Formula  Space group  Case  Method  Remark  Result
the reaction Ru(CH3)Cp(CO)2* + H* → Ru(CH3)(CO)2* + CpH* on Ru(0001) precovered with 10.1 H per nm²  -  1.59 nm² cell  harmonic transition-state theory on rev-vdW-DF2  this method missed its lab check on clean surfaces' barriers; the layer rearranges into a higher form than its reference, and a lower one may exist; the search may have missed a lower arrangement of the layer; the path may rise further; only an estimate, as no saddle converged; may be too fast, as any rise to the separated fragments isn't counted  lg(kf/s⁻¹) at 200 °C, site-normalised, unit coverages -14.0; lg(kf/s⁻¹) at 300 °C, site-normalised, unit coverages -8.9; lg(kf/s⁻¹) at 400 °C, site-normalised, unit coverages -5.4
pristine Pt(111) surface  -  reaction Ti(NMe2)4 → Ti(NMe2)3* + NMe2* (dissociative adsorption), 1.07 nm² cell  r2SCAN+rVV10  its electronic state is in doubt; other bonds change too; the saddle covers only a later part of the step  Bader charge of the reacting Pt atom at the transition state 0.18 e; Bader charge of the reacting Ti atom at the transition state 1.94 e; Bader charge of the reacting N atom at the transition state -0.98 e
OH-terminated α-cristobalite SiO₂(101) with 4.9 single Si-OH groups per nm²  -  band of the Si-O stretch of OH bonded to Si and Y (one mode per cell) at the reacting site after the step Y-O-H* + HfCl4 → Y-O-HfCl3* + HCl (earlier: YCp3 binds at O-H and loses Cp as CpH, then H2O replaces the grafted group's Cp with OH, releasing CpH (twice)), 1.6 nm² cell  GGA-PBEsol  such values missed their lab check in r2SCAN+rVV10; another conformer than in r2SCAN+rVV10; one OH had gained or lost an atom beforehand, which the equation doesn't show; the product may have lower forms  ν̃_harm 883 1/cm
4H-silicon carbide  P6₃mc, No. 186  Cl–Ga complex (Cl(C)–Ga(Si)), 4H polytype, charge +1, spin 1/2, on the hexagonal site of C and the hexagonal site of Si, about Cs symmetry, nucleus: Cl with 3 Si at 2.22 to 2.47 Å and 1 Ga at 2.36 Å, part of the defect, 2.47 Å from the atom with the most spin  HSE06 hybrid DFT  the isotropic part lacks core polarization; in a test radical the isotropic part was over 25% off the all-electron value  ³⁵Cl A-tensor eigenvalue with the smallest absolute value 63.1 MHz; intermediate-magnitude principal value of the ³⁵Cl hyperfine tensor 63.5 MHz; largest-magnitude principal component of A(³⁵Cl) 68.8 MHz
gallium nitride  -  B–Mn complex (B(Ga)–Mn(Ga)), charge +1, spin 3/2, about C1 symmetry, nucleus: Mn with 4 N at 1.87 to 1.94 Å, part of the defect and with the most spin  DD-PBE0 on HSE06 geometries  not checked against measurements  nuclear quadrupole coupling constant of ⁵⁵Mn -75.2 MHz
a-In-Zn-O (cation ratio In:Zn = 1:2)  -  Zn atom (bonded to 4 O; 3.64 Å from the defect) at an O vacancy holding two H (charge 0; as two H on metals; the missing O was bonded to 2 In and 2 Zn; nearest metals In at 2.1 Å, Zn at 2.2 Å, Zn at 2.4 Å, In at 2.8 Å and Zn at 3.0 Å)  r2SCAN meta-GGA  such values missed their lab check; a learned potential made the glass; includes a lasting rearrangement of the glass; the sign means little, as η is near 1  ⁶⁷Zn quadrupolar coupling constant C_Q 12.1 MHz; quadrupolar asymmetry parameter ηQ 0.99
reaction Al(N(CH3)2)(Cp)* → Al(N(CH3)2)* + (Cp)* on Al/Cu-terminated η2-CuAl(001) (axes b < c < a)  -  -  RPBE//rev-vdW-DF2  -  forward barrier Ea,fwd, referenced to the adsorbed reactant 0.58 eV
fluorinated wurtzite ZnO(10-10), with 11.9 F per nm²  -  I atom (in H2ISi; bonded to Si) of reacted SiH2I2 (split into FH2ISi (with F from the slab, with no bond to the surface) and I (on Zn)), coverage 0.75 per nm²  r2SCAN ΔSCF on r2SCAN+rVV10 geometries  not checked against measurements; the surface is metastable, as it has a lower form; other products may be lower  I 3d5/2 core-level shift (CLS) from the line of I bound to Si in gas-phase SiH₂I₂ -0.33 eV; initial-state contribution to the iodine 3d5/2 chemical shift from iodine bonded to silicon in SiH₂I₂ vapour 0.35 eV; screening contribution to the I 3d5/2 binding energy shift with respect to I bound to Si in gaseous SiH₂I₂ -0.68 eV
bare RuAl(110)  -  ordered monolayer of the thiol C11H24OS (R-SH → RS* + ½ H2, R = 11-hydroxyundecyl), 5.32 molecules per nm², 2 per cell  BEEF-vdW on rev-vdW-DF2 geometries  this kind of calculation missed its lab check; r2SCAN+rVV10's magnetism here may be an artefact; such changes were mostly too negative  change in work function after coating (Δφ) -0.02 eV
clean (110)-oriented InSb surface  -  neutral Bi atom on Sb's site, 1.80 nm² cell  RPBE//r2SCAN+rVV10  r2SCAN+rVV10 missed its lab check  E_seg(6→surface), negative = favourable -0.27 eV; total-energy difference E_2nd layer − E_6th layer -0.03 eV; segregation energy from the 6th to the 3rd atomic layer, negative if favorable -0.04 eV; E(layer 4) − E(layer 6) -0.01 eV
the reaction SiHCl3* → SiCl3* + H* on Si-terminated CoSi2(111) precovered with 1.3 iPr-amd per nm²  -  1.49 nm² cell, iPr-amd: N,N'-diisopropylacetamidinate  optB88-vdW//rev-vdW-DF2  the same calculation in rev-vdW-DF2 missed its lab check on clean surfaces' barriers  forward barrier Ea,fwd, referenced to the adsorbed reactant 0.91 eV; apparent activation barrier, referenced to the gas-phase reactant 0.33 eV
interstitial O in amorphous InGaZnO4 (cooled at 270 K/ps)  -  -  HISS  a learned potential made the glass; not checked against measurements; it may sooner change its charge at some sites; a lower hop is often missed  standard deviation over sites of the lowest single-hop barrier (charge -2, the spare oxide ion moves on) 0.37 eV